First-principles data

At the r2SCAN+rVV10 level, Ta(NtBu)(NEt2)3 adsorbed on hydroxylated β-Ga2O3(010), with 5.8 terminal OH and 5.8 bridging OH per nm² (coverage 0.49 × 10¹⁴ cm⁻², molecular state) (remark: at best metastable, as a reacted form is lower in r2SCAN+rVV10) shows a net Bader charge on the adsorbate of 0.06 e and a vacuum level shift on adsorption of -0.06 eV. At the rev-vdW-DF2 level, Al(CH3CH(CH2)CH3)(EtCp) adsorbed on Al/Ru-terminated RuAl(110) (remark: an adsorbate's ring lies on the surface, and has nearly left its metal; some starts fell apart, so it may be short-lived) shows a net Bader charge on the adsorbate of 0.05 e, a work function change on adsorption (one adsorbate per 1.77 nm²) of -0.50 eV and a highest harmonic wavenumber of the adsorbate of 3076 cm-1. At the r2SCAN+rVV10 level, atomic N adsorbed on AlN(10-10), with one NH2 on each top Al and one H on each top N (coverage 1.08 per nm²) (remark: at best metastable, as a reacted form is lower in r2SCAN+rVV10) shows a net Bader charge on the adsorbate of -0.08 e, a vacuum level shift on adsorption of 0.09 eV and a magnitude of the adsorbate's Hirshfeld spin moment of 2.77 μB. According to rev-vdW-DF2, (CH3)2NNH2 adsorbed on Rh(111) precovered with 1.9 (MeCp) per nm² (1.57 nm² cell) has a net Bader charge on the adsorbate of 0.12 e, a work function change on adsorption of -0.13 eV and a highest harmonic wavenumber of the adsorbate of 3197 cm-1. According to rev-vdW-DF2, IrCl(CO)3 adsorbed on Ir(111) precovered with 7.8 Si per nm² (1.03 nm² cell) (remark: a bond is so stretched that an adsorbate may be little more than its pieces; it may split as it lands) has a net Bader charge on the adsorbate of -2.03 e, a work function change on adsorption of -0.04 eV and a highest harmonic wavenumber of the adsorbate of 2033 cm-1. At the rev-vdW-DF2 level, Mo(CH2CHCH2)4 adsorbed on Mo(110) precovered with 9.1 O per nm² (1.75 nm² cell) shows a net Bader charge on the adsorbate of -0.45 e, a work function change on adsorption of -0.90 eV and a highest harmonic wavenumber of the adsorbate of 3139 cm-1. At the rev-vdW-DF2 level, Si2Cl6 adsorbed on Si-terminated tetragonal MoSi2(112) precovered with 3.0 (Cp) per nm² (1.65 nm² cell) (remark: the search may have missed a lower arrangement of the layer) shows a net Bader charge on the adsorbate of -0.02 e, a work function change on adsorption of -0.10 eV and a highest harmonic wavenumber of the adsorbate of 594 cm-1. According to rev-vdW-DF2, Ta(CH3O)2(NH2) adsorbed on (10-11)-oriented ε-TaN terminated by nitrogen atoms has a net Bader charge on the adsorbate of 0.29 e, a work function change on adsorption (one adsorbate per 1.12 nm²) of -0.83 eV and a highest harmonic wavenumber of the adsorbate of 3452 cm-1. According to r2SCAN+rVV10, Hf(NMe2)4 adsorbed on fluorinated wurtzite ZnO(0001), with 5.6 bridging F per nm² (coverage 0.92 per nm², intact) (remark: the gap nearly closes, so it's sensitive to the cell and method; the slab has an unscreened polarization field; a bond of the surface opens) has a net Bader charge on the adsorbate of 0.32 e and a vacuum level shift on adsorption of -0.53 eV. According to rev-vdW-DF2, CH3N(CH3)CHCH adsorbed on Co/Si-terminated CoSi2(110) has a net Bader charge on the adsorbate of -0.58 e, a work function change on adsorption (one adsorbate per 1.21 nm²) of -1.05 eV and a highest harmonic wavenumber of the adsorbate of 3056 cm-1. According to rev-vdW-DF2, atomic I adsorbed on Si-terminated C54-TiSi2(111) precovered with 10.3 Cl per nm² (1.36 nm² cell) (remark: the surface itself rearranges; the layer rearranges into a higher form than its reference, and a lower one may exist; an adsorbed state may be short-lived; the layer has a lower arrangement that the search missed; may include a further rebuilding of the surface) has a net Bader charge on the adsorbate of -0.35 e, a work function change on adsorption of 0.02 eV and a highest harmonic wavenumber of the adsorbate of 135 cm-1. According to rev-vdW-DF2, SiHI2 at Ni-terminated Ni2Si(100) (δ phase, b < a < c axis convention) precovered by 5.7 CO per nm² (in-plane cell area 1.05 nm²) (remark: the layer rearranges into a higher form than its reference, and a lower one may exist) has a net Bader charge on the adsorbate of 0.16 e, a work function change on adsorption of -0.26 eV and a highest harmonic wavenumber of the adsorbate of 2176 cm-1.